Computed values

| Compound | Symmetry | Theory | Result |
|---|---|---|---|
| Ba4CrSn3O12 | Im-3m | r2SCAN+U | number of 5p electrons per tin atom in filled states 0.9; centre of gravity of the occupied Sn 5p states with respect to the top of the valence band -4.56 eV; number of 2p electrons per oxygen atom in filled states 5.2; centre of gravity of the occupied O 2p states with respect to the top of the valence band -2.29 eV |
| RuPtIn2 | P4/mmm | r²SCAN | theoretical SOC-corrected band gap 0.00 eV |
| CaBiO3 | Pnma | r²SCAN | magnitude of the Bi quadrupole coupling constant 269 MHz; highest nuclear quadrupole resonance frequency of bismuth 42.2 MHz |
| Li4CoFeO6 | P1 | HSE06 | theoretical VBM–CBM gap 2.0 eV |